Computed values

We ran r2SCAN+rVV10 on the reaction Ge2H5* → GeH2* + GeH3* (decomposition of an adsorbed fragment; the group's GeH3 moves to a surface Si atom that is two bonds from its site, and its Ge atom bonds to a surface Si atom that is bonded to its site) at the two atoms of one dimer (Si-Ge2H5 and Si-H) on otherwise clean Si$_{0.5}$Ge$_{0.5}$(001)-(2×1) strained to the Si lattice constant (−2.0%) (surface supercell of 2.36 nm²) (remark: one random arrangement of the alloy; the saddle covers only part of the step) and found that its zero-point energy correction to the activation energy is -0.09 eV.
When reacted PCl3 (split into ClP (on Ir) and 2 × Cl (on Ir)) on bare Ir(111) (coverage 0.98 per nm²) is calculated with r2SCAN on r2SCAN+rVV10 geometries (remark: other products may be lower), the work function with the adsorbate present is 5.15 eV.
When SiCl$_{4}$ adsorbed on GaN(10$\bar{1}$0) carrying a single NH$_{2}$ on every top-layer Ga and a single H on every top-layer N (coverage 1.01 per nm², reacted: split into SiNH2Cl3 (with NH2 from the surface, unbound) and Cl (on Ga), 1 Si-Cl bond opened) is calculated with RPBE-D3//r2SCAN+rVV10 (remark: not checked against measurements; other products may be lower), the reaction energy for chemisorption from the gas, with reaction at the surface (negative = exothermic) is -1.43 eV.
We ran PW6B95-D3(BJ)//ωB97X-D3(BJ) on the gas-phase ligand exchange MoH2Cp2 + AlH3 → MoH3Cp + AlH2Cp (remark: not checked against measurements; the saddle lies below the separated products) and found that its enthalpy barrier at 298 K with respect to the free reactants on the triplet potential energy surface is 80.2 kJ mol⁻¹.
When P-4m2 Si$_{3}$Ge with 7.5×10²⁰ Al atoms/cm³ occupying 2.08% of the Si positions (ordered alloy, periodic array of neutral dopants, site beside 2 Si and 2 Ge, at the undoped r2SCAN lattice, site symmetry mm2, no spin-orbit coupling) is calculated with LAK on r2SCAN geometries (remark: the same calculation in HSE06 missed its lab check; another form is close in energy, and other methods may prefer it), the hole optical effective mass is 0.368 m0 and the bare plasma energy is 1.68 eV.
We ran scalar-relativistic r2SCAN on a single gas-phase pair of neutral Sr and Ru atoms (lowest electronic state found, positive when Ru carries the partial positive charge) and found that its net electric dipole at a pair distance of 0.3 Å is -2.46 D, its net electric dipole at a pair distance of 0.35 Å is 3.66 D, its net electric dipole at a pair distance of 0.45 Å is 0.83 D, its net electric dipole at a pair distance of 0.5 Å is 0.46 D, its net electric dipole at a pair distance of 0.6 Å is 0.82 D and its net electric dipole at a pair distance of 0.7 Å is 0.79 D.
When a magnesium atom occupying a zinc lattice site in sphalerite ZnTe (μ$_{i}$ = μ$_{i}$(pure element) for every species) is calculated with HSE06 (remark: not checked against measurements), the defect formation energy at mid-gap is -0.63 eV, the favoured charge state with the Fermi energy at the middle of the band gap is 0.00 e and the formation energy at the VBM for charge state 0 is -0.63 eV.
We ran r2SCAN+rVV10 on Pca2₁ ZrO$_{2}$ with 3.12% Ni on cation sites, compensated by vacancies on 1.56% of O sites (fully relaxed, single Zr$_{31}$NiO$_{63}$ SQS) and found that its effective coordination number of nickel is 4.8, its average bond length of Ni is 2.037 Å, its effective coordination number of zirconium is 6.6, its average bond length of Zr is 2.142 Å, its effective coordination number of oxygen is 3.4 and its average bond length of O is 2.139 Å.
We ran B3LYP-D4/C-PCM on the first intermediate in the aqueous cleavage of the Si-Si bond of SiF-Si at a corner of a ten-atom cage cut from silicon and capped with H, as on a (111) face (a cluster model of silicon) by HF2⁻ (3 further explicit waters, etchant at 1 mol/L, associative path; at this point: adduct) and found that its Si–Si distance to the leaving group is 2.357 Å.
When initially bare α-quartz SiO2(0001), closed by siloxane bridges, after adsorbing 7.0 HF per nm² (1.44 nm² cell) is calculated with r2SCAN+rVV10 (remark: a rebuilt layer, which a real surface needn't reach; from a provisional projection), the average ICOHP per intact O–Si backbond prior to modification, for raised surface O coordinated to 1 added H is -9.01 eV and the mean ICOHP of unbroken O–Si backbonds after surface modification (lifted surface O bound to 1 added H) is -9.26 eV.
When an H atom (of a hydroxyl; nearest O at 0.990 and 1.62 Å; its O has Zn at 1.98 Å (which has 4 O), In at 2.32 Å (6 O), In at 2.37 Å (7 O)) at interstitial H (charge -1; as a hydroxyl; nearest metals In at 2.6 Å, Zn at 2.6 Å, Ga at 2.7 Å, In at 2.7 Å and In at 2.7 Å) in amorphous InGaZnO$_{4}$ (a-InGaZnO$_{4}$) is calculated with LAK on r2SCAN geometries (remark: such values missed their lab check, which had only other elements; a learned potential made the glass; metals trap two of the electrons, and in HSE06 such forms are almost never as stable as charge +1), the ²H quadrupole coupling constant C_Q is 0.206 MHz and the asymmetry η$_{Q}$ of the quadrupole coupling tensor is 0.05.
We ran rev-vdW-DF2 on SiHN(C(CH3)(NCH(CH3)2))(CH(CH3)2) adsorbed on Si-terminated CoSi2(111) and found that its Bader net charge Q$_{ads}$ is -0.10 e, its work function change upon adsorption at one adsorbate per 1.49 nm² is -1.34 eV and its maximum harmonic vibrational wavenumber of the adsorbate is 3104 cm-1.